| Formula | Space group | System | Method | Remark | Result |
|---|---|---|---|---|---|
| Cu | Fm-3m | gold impurity atom on the (100) facet, Au adatom at the step of unreconstructed vicinal (9 -1 1), 11.4 Å wide terraces, one Au every 7.6 Å along the [011] step direction | GGA-PBEsol | - | height above the unrelaxed step edge 0.04 Å; offset from the unrelaxed step edge towards the lower terrace 2.49 Å; shortest Au-Cu distance 2.54 Å |
| Sn(NMe2)4 adsorbed on bare In0.5Ga0.5As(110) | - | coverage 0.51 per nm², intact | r2SCAN+rVV10 | partly dissociated, with a bond stretched by over 18%; the alloy is an ordered stand-in | deformation energy of the surface 1.20 eV; deformation energy of the adsorbate 2.36 eV; interaction energy of the deformed adsorbate and surface -5.85 eV; nonlocal dispersion term of the adsorption energy -0.86 eV |